Calculated properties

| Compound | Space group | Case | Functional | Result |
|---|---|---|---|---|
| ordered Cd0.25Zn0.75Se | P21, #4 | (10-3)-oriented surface | r2SCAN+rVV10 | γ_surf 0.48 J/m² |
| Fe4RuSi5 | P4/mmm, #123 | (112)-oriented surface, no spin | r²SCAN | γ_surf 2.02 J/m² |
| AgHgAl2SbTe3 | Pmm2, #25 | - | HSE06 with spin-orbit coupling | energy gap Eg from the HSE06 hybrid functional with spin–orbit interaction 0.65 eV; HSE06 spin splitting at the valence band maximum 4 meV; linear spin-splitting coefficient at the valence band maximum (HSE06) 0.51 eV Å; HSE06 Rashba fraction of the VBM spin texture 71 %; single-axis spin fraction at the valence band edge in HSE06 95 %; HSE06 overall share of valence-band-edge spins along a single axis 95 % |
| Cu2AlBTe4 | I-4, #82 | - | r²SCAN | computed E_gap 1.28 eV |
| Fe2SiS4 | P-42m | - | r²SCAN | net magnetization 0.00 μ_B/atom |
| Mg2Hf3O8 | P4332, #212 | - | r2SCAN0 | computed direct gap Eg^dir 7.79 eV; density 7.19 g cm⁻³; energy above the convex hull of competing phases 92 meV/atom |
| Ca5SnBr4 | I4/m, #87 | - | r²SCAN | net magnetization 0.00 μ_B/atom |
| Mn2Co3Si2 | Immm, #71 | - | r²SCAN | maximum local magnetic moment 3.20 μB; saturation magnetization 1.17 T; abs(P(EF)) 4 %; energy of the lowest non-ferromagnetic order relative to the ferromagnetic state 26 meV per magnetic atom |